DFT results

H [P63/mmc] was studied in r²SCAN+rVV10, where its energy of formation equals 0.00 eV per atom.
Within r²SCAN, Pd4FeNb [Pmmm] is found to have an energy of formation of -0.27 eV per atom.
Within r²SCAN, Zn2Cu2Pd5 [Cm] is found to have an energy of formation of -0.29 eV per atom.
Pd9AuIn2 [P4/mmm] was studied in r²SCAN, where its energy of formation equals -0.34 eV per atom.
Within r²SCAN, Sc4AsPSe2 [P2/m] is found to have an energy of formation of -1.80 eV per atom.
Na3NdB2O6 [P21/c] was studied in r²SCAN, where its energy of formation equals -2.66 eV per atom.
Within r²SCAN+rVV10, C28H20Cl6FeN4 [P-1] is found to have an energy of formation of -0.02 eV per atom.
C13H17N3O4 [P-1] was studied in r²SCAN+rVV10, where its energy of formation equals -0.18 eV per atom.
Cs2TeI [Cmcm] was studied in r²SCAN+rVV10, where its energy of formation equals -1.37 eV per atom.
Within r²SCAN, Bi2CaO4 [Pnma] is found to have an energy of formation of -1.76 eV per atom.
Cs2AgTaSe4 [Fddd] was studied in r²SCAN+rVV10, where its energy of formation equals -1.13 eV per atom.
Within r²SCAN, RhCoV6 [Pm-3] is found to have an energy of formation of -0.25 eV per atom.